| crystal | theory | length of the Si-Cl bond to the dissociating ligand before dissociation [Å] | sum of Wiberg-Mayer bond orders to the leaving ligand | relaxed bond stiffness (inverse compliance) of the bond being cleaved [N/m] | Bader charge of the leaving ligand in the reactant [e] | vertical electronic dissociation energy (unrelaxed fragments) [kJ mol⁻¹] |
|---|---|---|---|---|---|---|
| gas-phase reaction SiCl2(OH)2 → SiCl(OH)2 + Cl | PBE0-D3(BJ) | 2.042 | 0.87 | 284 | -0.77 | 477 |
| the gas-phase reaction SiH3Cl → SiH3 + Cl | PBE0-D3(BJ) | 2.055 | 0.91 | 284 | -0.77 | 455 |
| gas-phase reaction SiCl2(NMe2)2 → SiCl(NMe2)2 + Cl | PBE0-D3(BJ) | 2.062 | 0.83 | 255 | -0.78 | 480 |
| gas-phase reaction Si(CF3)Cl3 → Si(CF3)Cl2 + Cl | PBE0-D3(BJ) | 2.018 | 0.93 | 315 | -0.73 | 457 |
| the gas-phase reaction Si(nPr)Cl3 → Si(nPr)Cl2 + Cl | PBE0-D3(BJ) | 2.042 | 0.89 | 283 | -0.76 | 465 |
| gas-phase reaction SiMe3Cl → SiMe3 + Cl | PBE0-D3(BJ) | 2.082 | 0.85 | 248 | -0.79 | 490 |